SiO<sub>2</sub> on fully strained Si<sub>0.75</sub>Ge<sub>0.25</sub>(110) (a<sub>∥</sub> = a_Si), Si dangling bond (backed by three Si, a centre of the Pb family) with added H near the interface, in the Si<sub>0.75</sub>Ge<sub>0.25</sub>, 1.0 Å away from interface 1 by r2SCAN (remark: one site in one model; this method missed its lab check) → d(Si-H), q = 0 1.494 Å, silicon–hydrogen harmonic stretching wavenumber, charge state 0 2153 cm-1, anharmonic ν(Si-H), q = 0 2084 cm-1, harmonic Si–deuterium stretch wavenumber, q = 0 1549 cm-1, anharmonic Si-deuterium stretching vibrational frequency in the 0 charge state 1513 cm-1